First-principles data

GGA-PBEsol gives Pt-site Sn (Sn_{Pt}) in Pt₂W [Immm] (1 in 18) an energy of substitution of 1.82 eV.

HSE predicts that the (001) face of AlCuNi [Cmcm] (7.6 Å film) has an electronic density of states near the Fermi level (within about 0.2 eV) of 0.303 states/eV per atom.

GGA-PBEsol gives Ru2NiCu5 [P3m1] a stiffness matrix element C33 of 339.0 GPa, a stiffness matrix element C44 of 61.74 GPa, a Hill-averaged Poisson ratio of 0.339, a longitudinal wave velocity of the polycrystalline aggregate of 5.532 km s⁻¹, a transverse elastic wave velocity in the polycrystal of 2.728 km s⁻¹ and a Debye temperature from elastic constants of 398.9 K.

r²SCAN+D3(BJ)-ATM gives Ba2Ti13O22 [Cmce] an enthalpy of formation of -3.27 eV per atom.

r²SCAN predicts that the (001) face of Ag₂Au₃Sn₂ [C2/m] (12.7 Å film) has a WF of 4.66 eV.

r²SCAN gives Se-site P (P_{Se}) in CaSe₂Y [R3̄m] (1 in 14) an energy of substitution of 0.25 eV.

rMS-RPBEl gives the neutral Se vacancy (V_{Se}) (site 3 of 3) in Nb₂PtSe₆ [C2/m] (27-atom cell, from the pure elements) (remark: doubtful: it includes the strain energy of another functional's geometry) a formation energy E_f of 1.46 eV.

Measurements on bulk PbO2 (β, P42/mnm) find an optical gap of 1.7 eV. HSE gives the (100) surface of PbO2 [Pnma] (4.1 Å film) a computed bandgap of 1.12 eV.

PBEsol+SOC predicts that the (100) face of MoO₄Zr [Cmmm] (6.7 Å film) (remark: doubtful: it includes the strain energy of another functional's geometry) has a surface energy per unit area of 0.92 J m-2.

HISS+SOC gives the (010) face of Hg₃S₄Zn [Cm] (8.1 Å film) an ionization potential (IP) of 6.58 eV.

GGA-PBEsol gives neutral H in an interstitial position (Hᵢ) in tetragonal perovskite NbO₃Sr [I4/mcm] (30-atom cell) an electronic density of states near the Fermi level (within about 0.4 eV) of 0.236 states/eV per atom.

GGA-PBEsol predicts that HfCo4Ge6 [I-42m] has an enthalpy of formation of -0.36 eV per atom.